First-principles data

compound  system  method  remark  result
surface pair a-Si3N4 (NH2 at 4.3 nm⁻², NH at 4.3 nm⁻²) versus a-SiO2 (OH at 4.1 nm⁻²)  initial uptake of MoO2Br2 with no inhibitor, precursor gas at 10 Pa  transition-state theory on HSE06-D3(BJ)//r2SCAN+rVV10 (no better than guessing on published processes)  r2SCAN+rVV10 missed its lab check on sticking probabilities; first steps on ideal surfaces, not a film's selectivity; one patch of a glass that a learned potential made; the limits are for a further step that takes 1 s or no time; the slab has a lower form; this approach missed its lab check on selectivity  lower limit of log10 of the uptake rate on Si3N4 over that on SiO2 (250 °C) 2.6; lower limit of log10 of the uptake rate on Si3N4 over that on SiO2 (400 °C) 3.2; lower limit of log10 of the uptake rate on Si3N4 over that on SiO2 (550 °C) 3.5; upper limit of log10 of the uptake rate on Si3N4 over that on SiO2 (250 °C) 4.6; upper limit of log10 of the uptake rate on Si3N4 over that on SiO2 (400 °C) 4.7; upper limit of log10 of the uptake rate on Si3N4 over that on SiO2 (550 °C) 4.7
amorphous InZnO_x (In/Zn = 1/3)  O atom (bonded to 3 In and 1 Zn; 3.62 Å from the defect) at an O vacancy (charge 0; the missing O was bonded to 1 In and 3 Zn; nearest metals Zn at 1.7 Å, Zn at 1.9 Å, In at 2.2 Å, Zn at 2.4 Å and Zn at 3.1 Å)  DFT-r2SCAN  not checked against measurements; a learned potential made the glass; it may ionize in a larger cell; with the core hole its sign may differ  initial-state O 1s binding-energy shift (relative to its element's mean in the defect-free film) 0.24 eV; initial-state O 1s binding-energy shift (relative to the same atom without the defect) -0.06 eV
perovskite SrTiO3:Ba (3 Ba_Sr per 4 f.u.)  lowest arrangement found, (110) film at -2% biaxial strain, space group Pmm2, pseudocubic axes a ≤ b, single domain at 0 K and fixed strain  DFT-PBEsol  the same calculation in r2SCAN+rVV10 missed its lab check; for one orientation of the dopants; the cell is polar, so this may be a frozen ferroelectric's response; omits the quantum motion that keeps real SrTiO3 non-polar  mean static permittivity 93.3; static permittivity normal to the film 51.9; static permittivity along a 59.3; static permittivity along b 59.3; static permittivity along c 161
Ir(111) with adsorbed cyclo-C(CH3)N(CH3)SiHN(CH3)  -  rev-vdW-DF2  -  Si-H bond length within the adsorbate 1.51 Å
Br⁻/InBr3(thf) DEA channel (gas phase, InBr2(thf) as the neutral fragment)  thf: tetrahydrofuran  ωB97M-V//ωB97X-D3(BJ)  not checked against measurements  thermochemical threshold energy at 0 K 0.16 eV
gaseous Ir(dmae)  name: (2-dimethylaminoethoxo)iridium  B2GP-PLYP-D3(BJ)//ωB97X-D3(BJ)  not checked against measurements; a ground state's spin is unsure  adiabatic electron affinity 0.48 eV; anion vertical detachment energy 1.01 eV
otherwise H-covered Si(001)-2×1  reaction PH3(g) → PH2* + H* (dissociative adsorption; PH2 goes to the Si atom and H to the Ge atom) at the two atoms of one dimer (bare Si and bare Ge), 2.36 nm² cell  transition-state theory on rev-vdW-DF2//r2SCAN+rVV10  r2SCAN+rVV10 missed its lab check on barriers  log10 of the rate constant of crossing the barrier in s⁻¹ (from the adsorbed state, 800 °C) 9.4; log10 of the rate constant of crossing the barrier in s⁻¹ (from the adsorbed state, 1000 °C) 9.9
melt-quenched amorphous InGaZnO4 (quench rate 3 K/ps)  24 In atoms, defect-free, melt-quenched sample 1  DFT-r2SCAN  such values missed their lab check, which had only other elements; a learned potential made the glass  mean size of the quadrupole coupling C_Q of ¹¹⁵In (over all) 206 MHz; mean size of the quadrupole coupling C_Q of ¹¹⁵In (over the 11 bonded to 5 O) 235 MHz; mean size of the quadrupole coupling C_Q of ¹¹⁵In (over the 12 bonded to 6 O) 180 MHz
reaction Ti(NH2)CpCl* → Ti(NH2)(Cp)* + Cl* on N/Ti-terminated TiN(100)  -  harmonic transition-state theory on RPBE//rev-vdW-DF2  -  log10 of the forward rate constant in s⁻¹ (200 °C) 5.5; log10 of the forward rate constant in s⁻¹ (300 °C) 6.9; log10 of the forward rate constant in s⁻¹ (400 °C) 7.8; log10 of the backward rate constant in s⁻¹ (300 °C, per site at unit coverages) 10.6
Ge  vacancy, at the measured lattice, charge -1, spin 1/2, about Cs symmetry, nucleus: Ge with 4 Ge at 2.45 to 2.47 Å, 4.2 Å from the atom with the most spin, mean of 2 alike  DFT-HSE06  probably depends on the cell's size; sensitive to the k-mesh  net spin on the atom (in its Voronoi cell) 0.036 electrons; net s spin on the atom (in its PAW sphere) 0.002 electrons; net p spin on the atom (in its PAW sphere) 0.021 electrons; net d spin on the atom (in its PAW sphere) 0.001 electrons
the reaction Ta(CH3)3Cl2* + AlH2* → Ta(CH3)3Cl* + AlH2Cl* on Al-terminated Al3Ta(110)  -  rev-vdW-DF2  this method missed its lab check; an adsorbed state has a lower form, perhaps behind a barrier; the path may rise further; only an estimate, as no saddle converged  activation barrier from the separately adsorbed reactants 0.10 eV
single gas-phase pair of neutral Tl and Bi atoms  lowest electronic state found, relative to the separated-atom limit  scalar-relativistic PBE0  not checked against measurements; lacks spin-orbit coupling, which matters here  interaction energy (1.2 Å apart) 181.7 eV; interaction energy (1.3 Å apart) 117.6 eV; interaction energy (1.4 Å apart) 76.59 eV; interaction energy (1.5 Å apart) 50.00 eV; interaction energy (1.6 Å apart) 32.62 eV; interaction energy (1.8 Å apart) 13.58 eV
interstitial Tl in OSG (SiCOH) (a quarter of bridging linkages CH2)  defect charge +1, ensemble average over cells  DFT-r2SCAN  the glass is a bond-switching model  Bader charge of Tl (at the start of migration) 0.87 e; net spin moment (at the start of migration) 0 μB; distance from Tl to its nearest atom (at the start of migration) 2.69 Å; strain energy of the glass (at the start of migration) 0.27 eV
GaN  La substituting for Ga  DD-RSH-CAM  -  emission width at 300 K (electron capture at charge +1) 0.52 eV
the second transition state in the aqueous cleavage of the Si-H bond of Si(OSiH3)(SiH3)2-H (a cluster model of silicon's native oxide) by HF2⁻  3 further explicit waters, etchant at 1 mol/L, associative path; at this point: Si-F forms, Si-H breaks and H transfer  B3LYP-D4/C-PCM  -  Si-H distance (bond to the leaving group) 1.904 Å; magnitude of the imaginary frequency 422 cm-1
AlN  Al vacancy paired with C substituting for N, charge -2, atom: N with 3 Al at 1.80 to 1.82 Å, 2.1 Å from the defect  DFT-r2SCAN  -  Bader charge of N (ground state) -2.27 e; change in the Bader charge of N (from the perfect crystal) 0.13 e